Simulation summary

Al2RhZr6 in P-62m was studied in vdW-DF, where its electronic DOS in a window of about ±0.4 eV centered on the Fermi energy equals 1.042 states/eV per atom. Within LDA, NiSb2 in Pa-3 is found to have an electronic DOS in a window of about ±0.4 eV centered on the Fermi energy of 0.384 states/eV per atom. Within LDA, a neutral Sc vacancy in ScCo2 in Fd-3m (24-atom cell) is found to have an electronic DOS in a window of about ±0.4 eV centered on the Fermi energy of 1.408 states/eV per atom, a degree of spin polarisation around E_F of -36.87 %, a total spin magnetic moment of the cell of 10.57 Bohr magnetons and a largest on-site spin moment of 0.876 Bohr magnetons. Within r2SCAN+SOC, neutral antisite copper on the gallium sublattice in CuGa2LaZn in I-4m2 (25 atoms/cell) is found to have an electronic DOS in a window of about ±0.4 eV centered on the Fermi energy of 0.470 states/eV per atom. Within PBEsol, InMgZr2 in P4/mmm is found to have an electronic DOS in a window of about ±0.4 eV centered on the Fermi energy of 0.823 states/eV per atom. Within HSE06, a neutral Te vacancy (site 2 of 4) in TaMo3S4Te4 in Pm (24-atom cell) is found to have an electronic DOS in a window of about ±0.4 eV centered on the Fermi energy of 0.077 states/eV per atom. Within r2SCAN, tungsten incorporated on the scandium sublattice (next to 3 C) in CGaNSc3 in P-3m1 (sublattice concentration 1/18) is found to have an electronic DOS in a window of about ±0.4 eV centered on the Fermi energy of 0.364 states/eV per atom. Within r2SCAN+rVV10, CCrN4Ti4 in R-3m is found to have an electronic DOS in a window of about ±0.4 eV centered on the Fermi energy of 0.352 states/eV per atom, a degree of spin polarisation around E_F of -12.95 % and a largest on-site spin moment of 2.325 Bohr magnetons. Within vdW-DF-cx, Al6CuNiPt2 in P3m1 is found to have an electronic DOS in a window of about ±0.4 eV centered on the Fermi energy of 0.211 states/eV per atom. Within HSE06, gallium incorporated on the aluminum sublattice in AlBiLa6 in P4/mmm (sublattice concentration 1/4) is found to have an electronic DOS in a window of about ±0.4 eV centered on the Fermi energy of 1.008 states/eV per atom. TiPd3Zn2 in P4/mmm was studied in r2SCAN+rVV10, where its electronic DOS in a window of about ±0.4 eV centered on the Fermi energy equals 0.429 states/eV per atom, its degree of spin polarisation around E_F equals 18.62 % and its largest on-site spin moment equals 0.669 Bohr magnetons. Gold incorporated on the aluminum sublattice in G-phase Al12Mn (Au doping level: 8.33%) was studied in SCAN+rVV10, where its electronic DOS in a window of about ±0.4 eV centered on the Fermi energy equals 0.409 states/eV per atom. Within r2SCAN+rVV10, a neutral Cr vacancy in CrPd2Au in P4/mmm (32-atom cell) is found to have an electronic DOS in a window of about ±0.4 eV centered on the Fermi energy of 0.889 states/eV per atom, a degree of spin polarisation around E_F of 49.02 %, a total spin magnetic moment of the cell of 24.91 Bohr magnetons and a largest on-site spin moment of 3.640 Bohr magnetons. Within TM, a neutral nickel vacancy (site 3 of 3) in Al4Ni5Zr in P4/mmm (40 atoms/cell) is found to have an electronic DOS in a window of about ±0.4 eV centered on the Fermi energy of 0.577 states/eV per atom. Within r2SCAN+SOC, boron incorporated on the carbon sublattice (next to 3 Hf, 2 Nb and 1 Ta) in C6Hf3NbTa2 in P-1 (sublattice concentration 1/12) is found to have an electronic DOS in a window of about ±0.4 eV centered on the Fermi energy of 0.258 states/eV per atom. Copper incorporated on the platinum sublattice in Pt2Ta5V in P-4m2 (sublattice concentration 1/8) was studied in r2SCAN, where its electronic DOS in a window of about ±0.4 eV centered on the Fermi energy equals 0.827 states/eV per atom, its degree of spin polarisation around E_F equals 12.14 %, its total spin magnetic moment of the cell equals 4.165 Bohr magnetons and its largest on-site spin moment equals 1.170 Bohr magnetons. Within r2SCAN, OSn2Zr6 in P4/mnc is found to have an electronic DOS in a window of about ±0.4 eV centered on the Fermi energy of 0.640 states/eV per atom. Within optB88-vdW, Nb5Te4 in I4/m is found to have an electronic DOS in a window of about ±0.4 eV centered on the Fermi energy of 0.670 states/eV per atom. Ga3La4Tl in Pmm2 was studied in GAM, where its electronic DOS in a window of about ±0.4 eV centered on the Fermi energy equals 1.499 states/eV per atom. Ni4Sc2Si4Zr in Immm was studied in HISS, where its electronic DOS in a window of about ±0.4 eV centered on the Fermi energy equals 0.321 states/eV per atom. Within OFR2, Al4Pt2Ru in C2/m is found to have an electronic DOS in a window of about ±0.4 eV centered on the Fermi energy of 0.287 states/eV per atom. A neutral Ti vacancy (11-fold site) in Ti6AlAs2 in P31m (27-atom cell) was studied in HSE06 (remark: doubtful: a label or description may not fit the structure that was computed), where its electronic DOS in a window of about ±0.4 eV centered on the Fermi energy equals 0.513 states/eV per atom. Within HSE06, fluorite-type CoSi2 in Fm-3m is found to have an electronic DOS in a window of about ±0.4 eV centered on the Fermi energy of 0.280 states/eV per atom. CuIn7La2 in P4mm was studied in HSE06, where its electronic DOS in a window of about ±0.4 eV centered on the Fermi energy equals 0.313 states/eV per atom. Silver incorporated on the platinum sublattice (12-fold site) in GeInPt5 in P4/mmm (sublattice concentration 1/20) was studied in HSE06, where its electronic DOS in a window of about ±0.4 eV centered on the Fermi energy equals 0.260 states/eV per atom. Ti8GaC4 in I4/m was studied in HLE17, where its electronic DOS in a window of about ±0.4 eV centered on the Fermi energy equals 0.743 states/eV per atom. Tellurium incorporated on the sulfur sublattice (next to 2 Mo and 1 Ta) in MoNbS8Ta2 in Pmm2 (sublattice concentration 1/16) was studied in r2SCAN, where its electronic DOS in a window of about ±0.4 eV centered on the Fermi energy equals 0.513 states/eV per atom. Within LDA, NiRh2S4 in I41/amd is found to have an electronic DOS in a window of about ±0.4 eV centered on the Fermi energy of 0.582 states/eV per atom. Ga substituting for Si (site 2 of 2) in LaThPt4Si4 in C2/m (1 in 12) was studied in MS-PBEl, where its electronic DOS in a window of about ±0.4 eV centered on the Fermi energy equals 0.492 states/eV per atom. A neutral B vacancy in Ti2TaB6 in P-31m (27-atom cell) was studied in r2SCAN, where its electronic DOS in a window of about ±0.4 eV centered on the Fermi energy equals 0.150 states/eV per atom. Within HSE06, AgCu2In2Ni in P3m1 is found to have an electronic DOS in a window of about ±0.4 eV centered on the Fermi energy of 0.264 states/eV per atom. Nitrogen incorporated on the carbon sublattice (site 1 of 2) in C6Ti5Zr in C2/m (sublattice concentration 1/18) was studied in r2SCAN, where its electronic DOS in a window of about ±0.4 eV centered on the Fermi energy equals 0.149 states/eV per atom.